Q: What does HSE06 give for Ti on Hf's site next to Zr on Hf's site in HfO2 [Pca21] (charge -1, spin 1/2, about C1 symmetry, nucleus: O with 2 Hf at 2.02 to 2.10 Å and 1 Ti at 2.10 Å, 2.1 Å from the atom with the most spin) (remark: the electron may be partly the host's own)?
A: The ¹⁷O Fermi contact term is 3.04 MHz, the electron–nuclear dipolar coupling constant T for ¹⁷O (A∥ = A_iso + 2T) is -1.40 MHz, the ¹⁷O quadrupolar coupling constant C_Q is 1.55 MHz, the nuclear quadrupole coupling asymmetry η is 0.55, the local spin population from Voronoi analysis is 0.008 electrons and the p-orbital spin population in the atom's PAW sphere is -0.003 electrons.

Q: What does PBEsol on HSE06 geometries give for the Ge(Zr)-Cl(O) associate in monoclinic zirconium dioxide [P2₁/c, monoclinic] (charge 0, spin 1/2, on the O site with 3 Zr at a mean 2.09 Å, about C1 symmetry, nucleus: O with 3 Zr at 2.13 to 2.28 Å and 1 Ge at 2.16 Å, 2.16 Å from the atom with the most spin) (remark: this charge is never the stable one)?
A: The ¹⁷O Fermi contact term is -88.3 MHz, the electron–nuclear dipolar coupling constant T for ¹⁷O (A∥ = A_iso + 2T) is -14.0 MHz, the ¹⁷O quadrupolar coupling constant C_Q is -2.23 MHz and the local spin population from Voronoi analysis is 0.104 electrons.

Q: What does PBEsol on HSE06 geometries give for the N(O)-N(O) associate in HfZrO₄ (HZO) [Pc, monoclinic] (polar orthorhombic phase, Hf and Zr in alternate (001) planes, charge -1, spin 1/2, on the O site with 2 Hf and 1 Zr at a mean 2.11 Å and the O site with 2 Hf and 2 Zr at a mean 2.19 Å, about C1 symmetry, nucleus: O with 2 Zr at 2.14 to 2.26 Å and 2 Hf at 2.15 to 2.25 Å, 2.79 Å from the atom with the most spin) (remark: this charge is never the stable one)?
A: The ¹⁷O Fermi contact term is -9.14 MHz, the electron–nuclear dipolar coupling constant T for ¹⁷O (A∥ = A_iso + 2T) is -4.55 MHz, the ¹⁷O quadrupolar coupling constant C_Q is -1.51 MHz and the local spin population from Voronoi analysis is 0.029 electrons.

Task: estimate the DD-PBE0 on HSE06 geometries result for the Mg(Al)-C(Al) associate in alpha-aluminum oxide (charge -1, spin 1/2, about C1 symmetry, nucleus: O with 1 C at 1.37 Å, 1 Mg at 2.01 Å and 2 Al at 2.08 to 2.12 Å, 1.37 Å from the atom with the most spin).
Answer: ¹⁷O Fermi contact term -25.6 MHz, electron–nuclear dipolar coupling constant T for ¹⁷O (A∥ = A_iso + 2T) -12.4 MHz, ¹⁷O quadrupolar coupling constant C_Q -9.57 MHz and local spin population from Voronoi analysis 0.061 electrons